O_i near the a-Al2O3/a-InGaZn4O7 interface, 0.1 Å from interface 1 in a-Al2O3, bonded to 2 O for q = +2 and to 2 Al + 3 Zn for q = -2 by HSE06 hybrid DFT (remark: one site in one model; includes a wider rearrangement of the stack; the defect moves or rebonds away from this site; not converged with the cell's size; this method missed its lab check) -> thermodynamic transition level ε(0/-2) relative to the valence band maximum of amorphous InGaZn4O7 1.32 eV, trap level (0/-2) below E_C of a-InGaZn4O7 1.15 eV, thermodynamic transition level ε(0/-2) relative to the valence band maximum of amorphous Al2O3 1.18 eV, trap level (0/-2) below E_C of a-Al2O3 4.26 eV